First-principles data

| Crystal | Symmetry | System | Method | Mean E_surf [J m⁻²] | Average tensile surface stress (τ_11 + τ_22)/2 [N/m] |
|---|---|---|---|---|---|
| Sc3Ni2Zn3 (10-10) | P-62m, No. 189 | Zn termination above Ni and, on the other side, ScZn termination above Zn | r2SCAN meta-GGA | 1.53 | 0.5 |
| Cd3Se2S | Cc | (010) surface, ending in Cd2Se2 over Cd2SeS and, on the other side, ending in Cd2SeS over Cd2SeS | r²SCAN+rVV10 | 0.50 | 0.3 |
| CaLaRh2N2 (100) | P-4m2, No. 115 | CaLaN termination above Rh2N and, on the other side, Rh2N termination above CaLaN | r2SCAN meta-GGA | 1.74 | 1.5 |
| Co21Ge2B6 (100) | Fm-3m, No. 225 | 2 Ge termination above B and, on the other side, B termination above 4 Co | r2SCAN meta-GGA | 2.31 | 0.9 |